First-principles data

When monoclinic MnSbSe$_{4}$ in C2/m is calculated with r2SCAN+rVV10, the Mn RMS displacement per axis at 298 K is 0.095 Å, the Sb RMS displacement per axis at 298 K is 0.105 Å and the Se RMS displacement per axis at 298 K is 0.106 Å.
We ran r2SCAN meta-GGA on orthorhombic La$_{3}$GaO$_{6}$ in Cmc2$_{1}$ and found that its ion-clamped dielectric constant is 4.03, its ionic part of the relative permittivity is 13.3, its optical index n is 2.01, its birefringence magnitude is 0.024, its optical reflectivity at photon energies below E$_{g}$ is 0.112 and its electronic polarizability is 18.9 Å³ per formula unit.
We ran HSE06 + spin-orbit coupling on hole-type charge carriers in tetragonal AcOBr in P4/nmm and found that its 600 K Seebeck coefficient when doped to 1e+18 carriers per cubic centimeter is 651 μV/K, its 600 K Seebeck coefficient when doped to 1e+19 carriers per cubic centimeter is 454 μV/K, its 600 K Seebeck coefficient when doped to 1e+20 carriers per cubic centimeter is 273 μV/K and its 600 K Seebeck coefficient when doped to 1e+21 carriers per cubic centimeter is 138 μV/K.
When orthorhombic Ca$_{5}$TiN$_{4}$F$_{2}$ in Amm2 is calculated with r2SCAN meta-GGA (remark: signs depend on the cell's orientation), the e$_{15}$ is 0.65 C m⁻², the e$_{24}$ is -1.08 C m⁻², the e$_{31}$ is 0.53 C m⁻², the e$_{32}$ is -0.50 C m⁻² and the e$_{33}$ is -0.06 C m⁻².
We ran r2SCAN meta-GGA on rhombohedral Cs$_{2}$Ti(IO$_{3}$)$_{6}$ in R-3 and found that its Cs RMS displacement per axis at 298 K is 0.128 Å, its Ti RMS displacement per axis at 298 K is 0.101 Å, its I RMS displacement per axis at 298 K is 0.103 Å and its O RMS displacement per axis at 298 K is 0.140 Å.
When rhombohedral MgPdO$_{3}$ in R3c (calculated at 600 K) is calculated with r2SCAN meta-GGA, the third- to second-order force ratio F$_{3}$/F$_{2}$ in percent at classical thermal displacements is 19, the four-phonon share of heat-carrying phonon scattering in per cent is 5 and the percentage of κ$_{lat}$ carried by phonon coherences is 3.
We ran r2SCAN meta-GGA on cubic CrSbSe in P2$_{1}$3 (calculated at 300 K) and found that its median MFP of heat-carrying phonons is 130 nm, its median v$_{g}$ of heat-carrying phonons is 2.4 km s⁻¹ and its median τ of heat-carrying phonons is 46 ps.
When BiSiTe3 in R-3 is calculated with r2SCAN+rVV10, the highest lattice vibrational frequency is 496 cm⁻¹, the first moment of the normalized phonon density of states is 136 cm⁻¹, the first-moment Debye temperature is 261 K, the largest phonon band gap is 139 cm⁻¹, the zero-point vibrational energy is 25.3 meV/atom and the c$_{v}$ at 298 K is 0.190 kJ/(kg K).
We ran r2SCAN meta-GGA on cristobalite-type BAsO$_{4}$ and found that its vib. free energy (50 K) is 104 meV/atom, its vib. free energy (100 K) is 103 meV/atom, its vib. free energy (200 K) is 97 meV/atom, its vib. free energy (298 K) is 87 meV/atom, its vib. free energy (600 K) is 26 meV/atom and its vib. free energy (1000 K) is -105 meV/atom.
When 3R-MoSeS in R3m (at 300 K) is calculated with r2SCAN+rVV10, the median heat-carrier speed in the most thermally conductive direction is 2.8 km s⁻¹ and the median τ of heat-carrying phonons along the κ$_{max}$ direction is 32 ps.
We ran r2SCAN meta-GGA on Ba(AsF6)F in P-1 and found that its root-mean-square displacement of fluorine atoms along a at 298 K is 0.147 Å, its √⟨u_b²⟩ of F at 298 K is 0.148 Å and its rms thermal displacement of F atoms parallel to c at 298 K is 0.155 Å.
When cubic Pr$_{3}$Au$_{3}$Bi$_{4}$ in I-43d is calculated with r2SCAN+rVV10, the average second-order on-site IFC of Pr atoms is 84 N/m, the average second-order on-site IFC of Au atoms is 94 N/m and the average second-order on-site IFC of Bi atoms is 103 N/m.